First-principles data

## Ta6SeS (P4mm)
r2SCAN+D4 results
shear modulus of elasticity: 55 GPa
E-modulus: 137 GPa

## Mg3Ni2Sn (Fd-3m)
r2SCAN+rVV10 results
shear modulus of elasticity: 45 GPa
E-modulus: 115 GPa

## Sr₂AuReO₆ (P2₁/c)
r2SCAN results
shear modulus of elasticity: 28 GPa
E-modulus: 70 GPa

## Ca₃TiO₅ (P4/mmm)
r2SCAN results
shear modulus of elasticity: 83 GPa
E-modulus: 209 GPa

## NiPt₃ (R3̄m)
r2SCAN results
shear modulus of elasticity: 73 GPa
E-modulus: 199 GPa

## Sr₁₂GeAs₃N₄ (Im3̄)
r2SCAN results
shear modulus of elasticity: 31 GPa
E-modulus: 78 GPa

## TaRhGe (Pnma)
r2SCAN results
shear modulus of elasticity: 101 GPa
E-modulus: 266 GPa

## Zr5Ni6Sn5 (I-4m2)
r2SCAN results
shear modulus of elasticity: 72 GPa
E-modulus: 184 GPa